First-principles data

α-cristobalite SiO2(101) surface with a single-silanol density of 4.9 nm⁻², reaction O-H* + O-ZrCl3* → (O)2ZrCl2* + HCl (later ligand exchange; following O-H* + ZrCl4 → O-ZrCl3* + HCl; the grafted Zr is bonded to one O and one OH of the surface), slab model with a 1.63 nm² lateral cell by transition-state theory on ωB97M-V//r²SCAN+rVV10 with a CCSD(T) cluster correction (remark: r2SCAN+rVV10 missed its lab check on barriers) -> log10 of the rate coefficient for crossing the barrier, in s⁻¹, at 100 °C 4.6, log10 of the rate coefficient for crossing the barrier, in s⁻¹, at 200 °C 6.4, log10 of the rate coefficient for crossing the barrier, in s⁻¹, at 300 °C 7.5, log10 of the rate coefficient for crossing the barrier, in s⁻¹, at 400 °C 8.3
Ge(110) surface with all other surface sites capped by H, reaction SnH3* + H* → SnH2* + H2(g) (elimination from an adsorbed fragment; the group's H leaves with the other site's H) at two bonded surface atoms (Ge-SnH3 and Ge-H), slab model with a 1.36 nm² lateral cell by transition-state theory on HSE06-D3(BJ)//r²SCAN+rVV10 with a CCSD(T) cluster correction (remark: not checked against measurements) -> log10 of the rate coefficient for crossing the barrier, in s⁻¹, at 300 °C -2.3, log10 of the rate coefficient for crossing the barrier, in s⁻¹, at 400 °C 0.0, log10 of the rate coefficient for crossing the barrier, in s⁻¹, at 500 °C 1.7
Si(100)-(2×1), with one H on each dimer atom, etch step (*Ge)(*Si)(*SiH)SiF + HF(g) + H2O(g) → (*Ge)(*Si)SiF2 + *SiH2 + H2O(g) (HF breaking the Si-Si dimer bond, with H2O as the proton's relay; Ge in place of one of the site's Si neighbours), 1.18 nm² cell by transition-state theory on r²SCAN+rVV10 (remark: this method missed its lab check on barriers) -> log10(k/s⁻¹) from the adsorbed state at 25 °C -5.3, log10(k/s⁻¹) from the adsorbed state at 600 °C 6.1
bare β-Si3N4(0001), reaction Ti(NMe2)3* → Ti(NMe2)2* + NMe2* (further dissociation; following Ti(NMe2)4 → Ti(NMe2)3* + NMe2*; the grafted Ti is bonded to three N of the surface), simulation box cross-sectional area: 1.50 nm2 by transition-state theory on HSE06-D3(BJ)//r²SCAN+rVV10 (remark: not checked against measurements; the saddle may be that of another motion) -> lg k (k in s⁻¹) from the initial state at 100 °C 4.6, lg k (k in s⁻¹) from the initial state at 200 °C 6.4, lg k (k in s⁻¹) from the initial state at 300 °C 7.5, lg k (k in s⁻¹) from the initial state at 400 °C 8.4
hydroxylated alpha-Al2O3 (0001) surface with 15.3 bridging OH groups per square nanometre, reaction O-H* + CoCp(CO)2 → O-Co(CO)2* + CpH (first ligand exchange), slab model with a 1.37 nm² lateral cell by transition-state theory on r²SCAN+rVV10 (remark: this method missed its lab check on barriers) -> log10(k/s⁻¹) from the adsorbed state at 100 °C -21.3, log10(k/s⁻¹) from the adsorbed state at 200 °C -14.1, log10(k/s⁻¹) from the adsorbed state at 300 °C -9.4, log10(k/s⁻¹) from the adsorbed state at 400 °C -6.1